First-principles data

formula	space group	case	functional	remark	result
Ti2WAl (110)	No. 123	thickness t = 9.1 Å	DFT (PBEsol)	-	density of states within about 0.2 eV of the Fermi energy 0.967 states/eV per atom
LaRhPdSi2	I-4m2	-	r2SCAN+SOC	-	density of states within about 0.2 eV of the Fermi energy 0.744 states/eV per atom
Ta5WC6 (110)	No. 12	thickness t = 8.9 Å	HSE06 hybrid DFT	-	density of states within about 0.2 eV of the Fermi energy 0.291 states/eV per atom
CrRh2 (10-10)	No. 194	thickness t = 6.9 Å	DFT (PBEsol)	doubtful	density of states within about 0.2 eV of the Fermi energy 1.171 states/eV per atom; spin polarization near EF 2.59 %; maximum local spin moment 2.037 Bohr magnetons